DFT results

bilayer of H-MoSeTe (Se-Mo-Te from the bottom) in AbA BcB stacking, sites lettered from the bottom, anions in capitals
functional: HSE06 on r²SCAN+rVV10 geometries
remark: not checked against measurements
K-point valence band edge referenced to the upper vacuum level: -4.456 eV
contribution of layer 1 from the bottom to the valence band maximum: 100 %
contribution of layer 2 from the bottom to the valence band maximum: 0.00 %
conduction band minimum at K relative to the top vacuum level: -3.373 eV
projected weight of the lowest-energy conduction band state on layer 1 from the bottom: 0.00 %
projected weight of the lowest-energy conduction band state on layer 2 from the bottom: 100 %

a parallel bilayer of MgBr2 on GaSe in AbbA BcA stacking, sites lettered from the bottom, anions in capitals, strained to a common lattice
functional: HSE06 on r²SCAN+rVV10 geometries
remark: not checked against measurements
valence band edge E_v relative to the upper vacuum level (at fractional position 0.21 along the line from Γ to K): -6.172 eV
contribution of layer 1 from the bottom to the valence band maximum: 97 %
contribution of layer 2 from the bottom to the valence band maximum: 3 %
vacuum-aligned CBM at the Gamma point (top-side vacuum reference): -3.383 eV
projected weight of the lowest-energy conduction band state on layer 1 from the bottom: 98 %
projected weight of the lowest-energy conduction band state on layer 2 from the bottom: 2 %

parallel bilayer of CdI2-type ZnBr2 on GaSe in AbbA CaB stacking, sites lettered from the bottom, anions in capitals, strained to a common lattice
functional: rev-vdW-DF2
remark: not checked against measurements
valence-band maximum (VBM) vs. vacuum above the slab: -5.883 eV
conduction band edge with respect to the vacuum level above the slab: -4.075 eV

4-layer stack of GaS in AbbA CaaC BccB CbbC stacking, sites lettered from the bottom, anions in capitals
functional: r²SCAN+rVV10
remark: not checked against measurements
valence band edge E_v relative to the upper vacuum level (at fractional position 0.03 along the line from Γ to K): -5.961 eV
contribution of layer 1 from the bottom to the valence band maximum: 14 %
contribution of layer 2 from the bottom to the valence band maximum: 38 %
contribution of layer 3 from the bottom to the valence band maximum: 35 %
contribution of layer 4 from the bottom to the valence band maximum: 12 %
conduction band edge at M with respect to the vacuum level above the slab: -3.886 eV

bilayer of GaSe-type GaInS2 (S-In-Ga-S from the bottom) on ZrS2 in AbC BccB stacking, sites lettered from the bottom, anions in capitals, strained to a common lattice
functional: r²SCAN+rVV10
remark: not checked against measurements
valence band edge E_v relative to the upper vacuum level (at fractional position 0.24 along the line from Γ to K): -6.285 eV
contribution of layer 1 from the bottom to the valence band maximum: 26 %
contribution of layer 2 from the bottom to the valence band maximum: 74 %
conduction band edge at M with respect to the vacuum level above the slab: -4.853 eV
projected weight of the lowest-energy conduction band state on layer 1 from the bottom: 99 %
projected weight of the lowest-energy conduction band state on layer 2 from the bottom: 1 %

a parallel bilayer of H-WTe2 on ZrS2 in AbC BcB stacking, sites lettered from the bottom, anions in capitals, strained to a common lattice
functional: r²SCAN+rVV10
remark: not checked against measurements; rough, as the gap is nearly or fully closed
K-point valence band edge referenced to the upper vacuum level: -4.962 eV
contribution of layer 1 from the bottom to the valence band maximum: 0.00 %
contribution of layer 2 from the bottom to the valence band maximum: 100 %
conduction band edge at M with respect to the vacuum level above the slab: -4.968 eV
projected weight of the lowest-energy conduction band state on layer 1 from the bottom: 98 %
projected weight of the lowest-energy conduction band state on layer 2 from the bottom: 2 %

bilayer of H-WSeTe (Te-W-Se from the bottom) on H-WSeTe (Se-W-Te from the bottom) in AbA BaB stacking, sites lettered from the bottom, anions in capitals
functional: r²SCAN+rVV10
remark: not checked against measurements
K-point valence band edge referenced to the upper vacuum level: -5.458 eV
contribution of layer 1 from the bottom to the valence band maximum: 50 %
contribution of layer 2 from the bottom to the valence band maximum: 50 %
energy of the conduction band bottom at 0.58 of the Γ-to-K line with the top-side vacuum level set to zero: -4.129 eV
projected weight of the lowest-energy conduction band state on layer 1 from the bottom: 50 %
projected weight of the lowest-energy conduction band state on layer 2 from the bottom: 50 %

a bilayer of BiTeI (Te-Bi-I from the bottom) in AbC AbC stacking, sites lettered from the bottom, anions in capitals
functional: HSE06 on r²SCAN+rVV10 geometries
remark: not checked against measurements
valence band edge E_v relative to the upper vacuum level (at fractional position 0.24 along the line from Γ to K): -6.371 eV
contribution of layer 1 from the bottom to the valence band maximum: 6 %
contribution of layer 2 from the bottom to the valence band maximum: 94 %
vacuum-aligned CBM at the Gamma point (top-side vacuum reference): -4.718 eV
projected weight of the lowest-energy conduction band state on layer 1 from the bottom: 91 %
projected weight of the lowest-energy conduction band state on layer 2 from the bottom: 9 %

vertical heterostructure of one GaS monolayer on one polar α-In2Se3-type Ga2Te3 monolayer, 2×2 on √3×√3 cells, rotated by 30°, the polar layer strained to fit, the polar layer's dipole away from GaS, which lies on its sixfold side
functional: rev-vdW-DF2 with spin-orbit coupling
remark: not checked against measurements; rough, as the gap is nearly or fully closed
valence band maximum relative to the vacuum above, at Γ in the supercell's folded zone: -5.219 eV
contribution of layer 1 from the bottom to the valence band maximum: 100 %
contribution of layer 2 from the bottom to the valence band maximum: 0.00 %
conduction band minimum relative to the vacuum above (at 0.13 of the way from M to K in the supercell's folded zone): -5.073 eV
projected weight of the lowest-energy conduction band state on layer 1 from the bottom: 99 %
projected weight of the lowest-energy conduction band state on layer 2 from the bottom: 1 %

heterobilayer of antiparallel GaSe-type InS stacked on SnSe2 in the AbC AccA configuration, sites lettered from the bottom, anions in capitals, strained to a common lattice
functional: rev-vdW-DF2
remark: not checked against measurements
valence-band maximum (VBM) vs. vacuum above the slab: -6.199 eV
conduction band edge with respect to the vacuum level above the slab: -5.474 eV

6-layer stack of BN in Ab Bc Ab Bc Ca Bc stacking, sites lettered from the bottom, anions in capitals
functional: rev-vdW-DF2 with spin-orbit coupling
remark: not checked against measurements
K-point valence band edge referenced to the upper vacuum level: -5.896 eV
contribution of layer 1 from the bottom to the valence band maximum: 98 %
contribution of layer 2 from the bottom to the valence band maximum: 0.00 %
contribution of layer 3 from the bottom to the valence band maximum: 2 %
contribution of layer 4 from the bottom to the valence band maximum: 0.00 %
contribution of layer 5 from the bottom to the valence band maximum: 0.00 %

an NbOI2-type monolayer of NbOCl2, at -2% strain along the metal-oxygen chain axis with the other axis held, relaxed from a polar start
functional: GGA-PBEsol
remark: not checked against measurements; it has no polar well
valence-band maximum (VBM) vs. vacuum above the slab: -5.978 eV
conduction band edge with respect to the vacuum level above the slab: -5.290 eV

bilayer of GaSe-type Ga2SSe (S-Ga-Ga-Se from the bottom) on GaSe in AbbA CbbC stacking, sites lettered from the bottom, anions in capitals, strained to a common lattice
functional: HSE06 on r²SCAN+rVV10 geometries
remark: not checked against measurements
valence band edge E_v relative to the upper vacuum level (at fractional position 0.14 along the line from Γ to K): -5.931 eV
contribution of layer 1 from the bottom to the valence band maximum: 63 %
contribution of layer 2 from the bottom to the valence band maximum: 37 %
vacuum-aligned CBM at the Gamma point (top-side vacuum reference): -3.466 eV
projected weight of the lowest-energy conduction band state on layer 1 from the bottom: 10 %
projected weight of the lowest-energy conduction band state on layer 2 from the bottom: 90 %

AbC AbC-stacked ZrSSe/PtSe2 heterobilayer with ZrSSe on top, ordered S-Zr-Se from the bottom, sites lettered from the bottom, anions in capitals, strained to a common lattice
functional: LDA
remark: not checked against measurements
valence-band maximum (VBM) vs. vacuum above the slab: -5.767 eV
conduction band edge with respect to the vacuum level above the slab: -5.484 eV

SnS2-supported SnSSe layer (Se-Sn-S bottom to top) in AbC BcA registry, sites lettered from the bottom, anions in capitals, strained to a common lattice
functional: rev-vdW-DF2
remark: not checked against measurements
valence-band maximum (VBM) vs. vacuum above the slab: -6.386 eV
conduction band edge with respect to the vacuum level above the slab: -5.939 eV

1L AgLaP2S6 (CuInP2S6 prototype), relaxed from a polar start, dipole pointing down
functional: r²SCAN+rVV10
remark: not checked against measurements; another form is lower than the polar one
valence band maximum relative to the vacuum above (at M): -6.644 eV
conduction band minimum at K relative to the top vacuum level: -3.948 eV

an α-In2Se3-type monolayer of In2SeTe2 (Te-In-Se-In-Te from the bottom), relaxed from a polar start, fourfold metal below and sixfold above
functional: HSE06 on r²SCAN+rVV10 geometries
remark: not checked against measurements
valence-band maximum (VBM) at Γ vs. vacuum above the slab: -6.067 eV
vacuum-aligned CBM at the Gamma point (top-side vacuum reference): -4.552 eV

parallel AbC AbC-stacked bilayer ZnBr2 (CdI2-type), sites lettered from the bottom, anions in capitals
functional: HSE06 on r²SCAN+rVV10 geometries
remark: not checked against measurements
VB maximum at 0.24 of the Γ-to-M segment (upper vacuum level set to zero): -7.775 eV
contribution of layer 1 from the bottom to the valence band maximum: 50 %
contribution of layer 2 from the bottom to the valence band maximum: 50 %
conduction band edge at M with respect to the vacuum level above the slab: -3.036 eV
projected weight of the lowest-energy conduction band state on layer 1 from the bottom: 50 %
projected weight of the lowest-energy conduction band state on layer 2 from the bottom: 50 %

bilayer of BiTeBr (Te-Bi-Br from the bottom) on BiTeBr (Br-Bi-Te from the bottom) in AcB CbA stacking, sites lettered from the bottom, anions in capitals
functional: r²SCAN+rVV10
remark: not checked against measurements
valence-band maximum (VBM) at Γ vs. vacuum above the slab: -6.402 eV
contribution of layer 1 from the bottom to the valence band maximum: 50 %
contribution of layer 2 from the bottom to the valence band maximum: 50 %
vacuum-aligned CBM at the Gamma point (top-side vacuum reference): -4.832 eV
projected weight of the lowest-energy conduction band state on layer 1 from the bottom: 50 %
projected weight of the lowest-energy conduction band state on layer 2 from the bottom: 50 %